According to SOGGA, Ce2Cu2O2TeS [Imma, #74] has a calculated band gap of 0.00 eV.